Computed values

Crystal; Symmetry; System; Method; Remark; Result
Mn4Al2InGa; P4/mmm; 2 + 2 superlattice; r2SCAN; doubtful; orbital moment of the most magnetic element 0.010 μ_B
ZnNi2Fe2Ta; Imm2, orthorhombic; 1:1 superlattice; r2SCAN; doubtful; orbital moment of the most magnetic element 0.050 μ_B
FeCu3Se2S2; Cmm2, orthorhombic; 1:1 superlattice; r2SCAN; -; "orbital moment of the most magnetic element 0.051 μ_B; Hill-averaged Poisson ratio 0.277; longitudinal sound speed in the polycrystalline material 3.703 km/s; S-wave velocity of the polycrystalline material 2.058 km/s; ΘD (elastic) 251.5 K"
MnLi2Br2Cl2; Pmm2, orthorhombic; 2:2 superlattice; PBEsol; -; "orbital moment of the most magnetic element 0.006 μ_B; Hill-averaged Poisson ratio 0.253; longitudinal sound speed in the polycrystalline material 3.566 km/s; S-wave velocity of the polycrystalline material 2.051 km/s; ΘD (elastic) 245.9 K"
MnB2; P6/mmm, hexagonal; -; r2SCAN; "not the ground state; doubtful"; orbital moment of the most magnetic element -0.008 μ_B